Computed values

DFT (PBEsol) run on KLaHfTiO6 (space group Pmm2, orthorhombic), +2.4% biaxial strain in the (100) plane, other dimensions held (remark: doubtful) finished: direction-averaged hole mass mh (harmonic mean) = 1.855 m_0, E_strained − E_unstrained = 14.12 meV per atom
LAK run on Ba2TiPbO6 (space group Fm-3m) finished: direction-averaged hole mass mh (harmonic mean) = 1.229 m_0
DFT (PBE) run on Ba4CaO5 (space group I4/mmm, tetragonal), -0.8% biaxial strain in the (100) plane finished: direction-averaged hole mass mh (harmonic mean) = 1.097 m_0, E_strained − E_unstrained = 1.147 meV per atom, mean in-plane normal stress in the tension-positive convention = -0.994 GPa
DFT (PBEsol) run on BaSrTi2O6 (space group P4/mmm, tetragonal), -1.6% uniaxial strain along [110] (remark: doubtful) finished: direction-averaged hole mass mh (harmonic mean) = 1.266 m_0
DFT (PBE) run on BaTiO3 (space group C222_1, orthorhombic), +1.6% biaxial strain in the (001) plane finished: direction-averaged hole mass mh (harmonic mean) = 1.707 m_0
DFT (PBEsol) run on Sn4S5Se3 (space group Cm, monoclinic), +1.6% uniaxial strain along [100] (remark: doubtful) finished: direction-averaged hole mass mh (harmonic mean) = 0.563 m_0
DFT (PBE) run on Ga3PAs2 (space group P3m1, trigonal), on the lattice of Al3PAs2 finished: direction-averaged hole mass mh (harmonic mean) = 0.093 m_0, VRH shear modulus G = 44.16 GPa, E_Hill = 108.8 GPa, elastic modulus C11 = 133.7 GPa, elastic modulus C12 = 38.39 GPa
DFT (PBEsol) run on GeSi7 (space group R3m), -2.25% biaxial strain in the (0001) plane, other dimensions held (remark: doubtful: the gap is so narrow that the bands may be inverted) finished: direction-averaged hole mass mh (harmonic mean) = 0.208 m_0
PBE+D3(BJ) run on WMoS2Se2 (space group P3m1, trigonal), +2% uniaxial strain along [11-20], other dimensions held finished: direction-averaged hole mass mh (harmonic mean) = 0.720 m_0, E_strained − E_unstrained = 4.552 meV per atom, applied uniaxial stress (σ > 0 for tension) = 4.010 GPa
DFT (PBEsol) run on Ge5SiN8 (space group I-4) (remark: doubtful) finished: direction-averaged hole mass mh (harmonic mean) = 1.415 m_0
DFT (PBEsol) run on NaAgNb2O6 (space group R3) (remark: doubtful) finished: direction-averaged hole mass mh (harmonic mean) = 2.007 m_0
RPBE run on In2AlPAs2 (space group Imm2, orthorhombic) finished: direction-averaged hole mass mh (harmonic mean) = 0.103 m_0
DFT (PBEsol) run on SrSi6N8 (space group Imm2, orthorhombic), -4.5% uniaxial strain along [001] (remark: doubtful) finished: direction-averaged hole mass mh (harmonic mean) = 1.365 m_0
revPBE run on YNbO4 (space group P2_1/c, monoclinic), +2.4% uniaxial strain along [001], other dimensions held (remark: doubtful: the differences between the cells may be largely numerical noise or rounding) finished: direction-averaged hole mass mh (harmonic mean) = 7.369 m_0
SCAN run on B5P3As2 (space group R3m, rhombohedral), +3% biaxial strain in the (0001) plane, other dimensions held finished: direction-averaged hole mass mh (harmonic mean) = 0.268 m_0, E_strained − E_unstrained = 28.00 meV per atom, mean in-plane normal stress in the tension-positive convention = 11.45 GPa
DFT-LDA run on W2Mo2S3Te5 (space group Pm, monoclinic) finished: direction-averaged hole mass mh (harmonic mean) = 2.170 m_0
GFN1-xTB (tight binding) run on willemite-II Si3N4, +0.75% uniaxial strain along [111] (remark: doubtful) finished: direction-averaged hole mass mh (harmonic mean) = 2.394 m_0
DFT (PBE) run on Hf4Sn2SiGeO16 (space group P-4m2, tetragonal) (remark: doubtful) finished: direction-averaged hole mass mh (harmonic mean) = 1.508 m_0
DFT-LDA run on CdAlS2Cl (space group P2/m, monoclinic), at 4.5 GPa finished: direction-averaged hole mass mh (harmonic mean) = 0.932 m_0
r2SCAN meta-GGA run on K2LiVS4 (space group Fddd, orthorhombic) finished: direction-averaged hole mass mh (harmonic mean) = 1.988 m_0
DFT (PBE) run on In3Li5O4 (space group Pm) finished: direction-averaged hole mass mh (harmonic mean) = 1.506 m_0
DFT (PBE) run on Pb3ZrTi2O9 (space group Pm, monoclinic), -1% uniaxial strain along [010] (remark: doubtful) finished: direction-averaged hole mass mh (harmonic mean) = 0.522 m_0
PBEsol+U run on BaCaTi2O6 (space group Fm-3m, cubic) (remark: doubtful) finished: direction-averaged hole mass mh (harmonic mean) = 1.116 m_0
DFT (PBEsol) run on CdSnSTe (space group R3m) finished: direction-averaged hole mass mh (harmonic mean) = 0.444 m_0